Simulation summary

According to r²SCAN+rVV10, Li5Pt2 (No. 72) has a density of 6.97 g/cm³, an energy above competing phases of 122 meV/atom, a cohesive energy of 3.23 eV/atom and a states at Fermi level of 0.30 per eV per atom.
At the r²SCAN+rVV10 level, CsPdBr3 (C2/m) shows a density of 4.53 g/cm³, an energy above competing phases of 61 meV/atom and a cohesive energy of 2.99 eV/atom.
According to r2SCAN, BeZr3N4 (R3m) has a density of 6.17 g/cm³, an energy above competing phases of 119 meV/atom, a cohesive energy of 6.64 eV/atom and a states at Fermi level of 0.20 per eV per atom.
According to r²SCAN+rVV10, MgCdSi2As4 (No. 82) has a density of 4.37 g/cm³, an energy above competing phases of -1 meV/atom and a cohesive energy of 3.43 eV/atom.
At the r2SCAN level, NaMo6Se2S6 (R-3) shows a density of 5.40 g/cm³, an energy above competing phases of 37 meV/atom, a cohesive energy of 4.66 eV/atom and a states at Fermi level of 0.54 per eV per atom.
According to r2SCAN, LiNiH2 (No. 123) has a density of 3.95 g/cm³, an energy above competing phases of 57 meV/atom, a cohesive energy of 2.97 eV/atom and a states at Fermi level of 0.17 per eV per atom.
At the r2SCAN level, Sr2PdC3 (No. 164) shows a density of 4.16 g/cm³, an energy above competing phases of 14 meV/atom, a cohesive energy of 5.35 eV/atom and a states at Fermi level of 0.27 per eV per atom.
According to r²SCAN+rVV10, Cs2Te2 (No. 65) has a density of 4.89 g/cm³, an energy above competing phases of 26 meV/atom and a cohesive energy of 2.72 eV/atom.
According to r²SCAN+rVV10, HgMo3Te2Se4 (No. 187) has a density of 7.69 g/cm³, an energy above competing phases of 32 meV/atom and a cohesive energy of 3.97 eV/atom.
According to r²SCAN+rVV10, BaThAsTe (R3m) has a density of 7.07 g/cm³, an energy above competing phases of 225 meV/atom, a cohesive energy of 5.17 eV/atom and a states at Fermi level of 0.57 per eV per atom.
According to r²SCAN+rVV10, RbMgSF (No. 186) has a density of 2.89 g/cm³, an energy above competing phases of 48 meV/atom and a cohesive energy of 4.02 eV/atom.
At the r2SCAN level, AgAlO2 (Pna21) shows a density of 5.44 g/cm³, an energy above competing phases of 83 meV/atom and a cohesive energy of 5.14 eV/atom.
According to r²SCAN+rVV10, SrCS3 (No. 161) has a density of 2.94 g/cm³, an energy above competing phases of 202 meV/atom and a cohesive energy of 4.57 eV/atom.
According to r2SCAN, LiTaMoO6 (R3) has a density of 6.06 g/cm³, an energy above competing phases of 41 meV/atom and a cohesive energy of 6.11 eV/atom.
According to r2SCAN, YSbP4 (No. 11) has a density of 4.10 g/cm³ and a cohesive energy of 3.91 eV/atom.
According to r²SCAN+rVV10, AgCdScI6 (No. 1) has a density of 5.25 g/cm³, an energy above competing phases of 27 meV/atom and a cohesive energy of 2.84 eV/atom.
According to r2SCAN, CaRh2B2N (No. 139) has a density of 6.47 g/cm³, an energy above competing phases of 21 meV/atom, a cohesive energy of 5.92 eV/atom and a states at Fermi level of 0.25 per eV per atom.
According to r2SCAN, niobium monosulfide (NbS) (No. 166) has a density of 6.57 g/cm³, a cohesive energy of 5.65 eV/atom and a states at Fermi level of 0.737 per eV per atom.
At the r2SCAN level, Sc2TaMoC4 (No. 166) shows a density of 7.56 g/cm³, an energy above competing phases of 10 meV/atom, a cohesive energy of 7.15 eV/atom and a states at Fermi level of 0.31 per eV per atom.
Experiment gives HgSO4 (Pmn21) a density of 6.47 g/cm³. At the r²SCAN+rVV10 level, mercuric sulfate (HgSO4) (No. 31) shows a density of 6.53 g/cm³, an energy above competing phases of -81 meV/atom and a cohesive energy of 3.73 eV/atom.
According to r2SCAN, Li6Ba (No. 123) has a density of 1.52 g/cm³, an energy above competing phases of 49 meV/atom, a cohesive energy of 1.59 eV/atom and a states at Fermi level of 0.70 per eV per atom.
According to r²SCAN+rVV10, Cs2CeBr6 (No. 164) has a density of 4.47 g/cm³, an energy above competing phases of -56 meV/atom and a cohesive energy of 3.63 eV/atom.
According to r2SCAN, La2Ir2In (No. 127) has a density of 10.84 g/cm³, an energy above competing phases of 77 meV/atom, a cohesive energy of 5.61 eV/atom and a states at Fermi level of 0.45 per eV per atom.
According to r²SCAN+rVV10, NaNbTe2 (No. 194) has a density of 6.15 g/cm³, an energy above competing phases of -1 meV/atom and a cohesive energy of 3.99 eV/atom.